## Ca$_{2}$GeSe$_{3}$ in Immm, No. 71
r2SCAN+rVV10 results
energy spacing of the two uppermost valence bands: 0.98 eV

## C$_{14}$H$_{10}$BrN$_{3}$O$_{3}$ in P1, No. 1
r2SCAN+rVV10 results
energy spacing of the two uppermost valence bands: 0.16 eV

## BaSr2PbBr8 in Pmmm
r2SCAN+rVV10 results
energy spacing of the two uppermost valence bands: 0.00 eV

## Rb6Au2BrCl3 in C2/m
r2SCAN+rVV10 results
energy spacing of the two uppermost valence bands: 0.00 eV

## La$_{3}$SbN$_{2}$ in Pmmn, No. 59
r2SCAN meta-GGA results
energy spacing of the two uppermost valence bands: 0.02 eV

## Ag$_{2}$Mo$_{2}$O$_{5}$(SeO$_{3}$)$_{2}$ in C2/c, No. 15
r2SCAN meta-GGA results
energy spacing of the two uppermost valence bands: 0.00 eV

## C$_{10}$H$_{10}$F$_{6}$N$_{2}$O$_{4}$ in P2$_{1}$/c, No. 14
r2SCAN+rVV10 results
energy spacing of the two uppermost valence bands: 0.00 eV

## Na$_{2}$LaReN$_{4}$ in Pmn2$_{1}$, No. 31
r2SCAN meta-GGA results
energy spacing of the two uppermost valence bands: 0.00 eV